{"compound": "Si3C2Ge", "space_group": "Cm, no. 8", "system": "-1.5% biaxial strain in the (001) plane", "method": "DFT (PBEsol)", "a-axis length [Å]": 17.12, "lattice constant b [Å]": 3.184, "unit-cell parameter c [Å]": 5.962, "density ρ [g cm⁻³]": 3.877, "mean NN distance [Å]": 1.958, "minimum first-shell distance around C [Å]": 1.865}
{"compound": "SrMg3SiN4", "space_group": "Cm, no. 8", "method": "DFT (r2SCAN)", "density ρ [g cm⁻³]": 3.598, "mean NN distance [Å]": 1.978, "a-axis length [Å]": 11.60, "lattice constant b [Å]": 3.296, "unit-cell parameter c [Å]": 8.276, "β (conventional cell) [degrees]": 134.5}
{"compound": "Mg3PdAu5Zn3", "space_group": "Imm2, no. 44", "system": "+1% uniaxial strain along [100]", "method": "DFT (r2SCAN)", "distance from Pd to its farthest first-shell neighbor [Å]": 2.755, "mean strain normal to the load axis [%]": -0.397}
{"compound": "Pt2AgCu3Al2", "space_group": "R3m, no. 160", "method": "SG4", "cell volume per atom [Å³ per atom]": 14}
{"compound": "Ca3Cu3Ga6Sn2Si", "space_group": "C2", "system": "at 6 GPa", "method": "DFT (PBEsol)", "cell volume per atom [Å³ per atom]": 18}
{"compound": "OsAl2B2", "space_group": "P4/mbm", "method": "DFT (r2SCAN)", "formation enthalpy [eV atom⁻¹]": -0.3}
{"compound": "C7H7NO2Se4", "space_group": "P21/c", "system": "on the lattice of C7H7NO2S4", "method": "r2SCAN+rVV10", "hole effective mass (harmonic mean over directions) [m0]": 2.529}
{"compound": "ramsdellite TiO2", "space_group": "Pnma", "system": "+1.2% uniaxial strain along [001]", "method": "r2SCAN+D3(BJ)", "strain energy per atom [meV atom⁻¹]": 0.396, "axial stress under uniaxial loading (tensile positive) [GPa]": 0.972}
{"compound": "RuCo3Ni", "space_group": "Imm2, no. 44", "method": "DFT (r2SCAN)", "remark": "doubtful: it includes the strain energy of another functional's geometry", "formation enthalpy [eV atom⁻¹]": 0.1}
{"compound": "PbFI", "system": "two-dimensional structure, +2% uniaxial strain in its plane, at right angles to a shortest lattice vector", "method": "GW (G0W0@r2SCAN)", "calculated Eg (direct) [eV]": 4.404}
{"compound": "Y5C", "space_group": "R-3m, no. 166", "system": "+2.4% uniaxial strain along [1-100], other dimensions held", "method": "DFT (r2SCAN)", "mean NN distance [Å]": 3.042, "minimum first-shell distance around C [Å]": 2.487, "distance from C to its farthest first-shell neighbor [Å]": 2.515}
{"compound": "Sc2MnFeIr2Al2", "space_group": "P-4m2", "method": "rVV10", "net spin moment [μB per atom]": 0.4}
{"compound": "In2GaAl2P5", "space_group": "I-4m2", "method": "GW (G0W0@r2SCAN)", "calculated Eg (direct) [eV]": 2.331}
{"compound": "SbN9", "space_group": "R-3, no. 148", "method": "r2SCAN+D3(BJ)", "calculated band-gap energy [eV]": 3.0}
{"compound": "Ni2Ge", "space_group": "P4/nmm", "method": "DFT-LDA", "DOS near EF (about ±0.2 eV) [states/eV per atom]": 0.266}
{"compound": "antiperovskite Lu3AlC", "space_group": "Pm-3m, no. 221", "method": "PET-OMat-S (machine-learned potential)", "cell volume per atom [Å³ per atom]": 21}
{"compound": "Li2SiSO6", "space_group": "R3, no. 146", "method": "mBEEF", "cell volume per atom [Å³ per atom]": 8}
{"compound": "Sc5SeP4", "space_group": "R-3m, no. 166", "method": "DFT (r2SCAN)", "formation enthalpy [eV atom⁻¹]": -1.8}
{"compound": "MnTiCl6", "space_group": "R-3, no. 148", "system": "+3.38% shear strain between [11-20] and [0001]", "method": "MS2", "maximum spin magnetic moment on a single atom [μ_B]": 4.373}
{"compound": "MnPd5Si", "space_group": "P4/mmm, no. 123", "system": "+2.4% biaxial strain in the (001) plane", "method": "DFT (PBEsol)", "strain energy per atom [meV atom⁻¹]": 12.22, "mean in-plane stress σ∥ (positive = tensile) [GPa]": 5.105}
{"compound": "MgZn4Se4Te", "space_group": "Imm2, no. 44", "system": "-3.6% biaxial strain in the (001) plane, other dimensions held", "method": "DFT (r2SCAN)", "strain energy per atom [meV atom⁻¹]": 28.23, "mean in-plane stress σ∥ (positive = tensile) [GPa]": -5.470}
{"compound": "Fe", "space_group": "Fm-3m", "system": "+1.5% uniaxial strain along [111], other dimensions held", "method": "DFT-LDA", "DOS near EF (about ±0.2 eV) [states/eV per atom]": 1.637, "mean Fermi velocity ⟨vF⟩ [10⁵ m/s]": 3.726}
{"compound": "LaZn2GaAl", "space_group": "Imm2, no. 44", "system": "+1% biaxial strain in the (001) plane", "method": "DFT (r2SCAN)", "distance from Al to its farthest first-shell neighbor [Å]": 2.613, "relative change in the (001) interplanar spacing [%]": -1.032}
{"compound": "K2RbAsF6", "space_group": "Fm-3m, no. 225", "method": "MS-PBEl", "formation enthalpy [eV atom⁻¹]": -2.4}